Calculated properties

PET-MAD-S 1.6 (machine-learned potential) gives trigonal InGaAlN₃ [P3m1] a shear modulus (Hill average) of 85.80 GPa, a Young's modulus (Hill average) of 221.7 GPa, an elastic constant C11 of 302.0 GPa, an elastic constant C12 of 120.6 GPa, an elastic constant C13 of 101.4 GPa and an elastic constant C33 of 347.7 GPa.
SCAN gives CsCl-type TaRu an energy of formation of -0.35 eV/atom.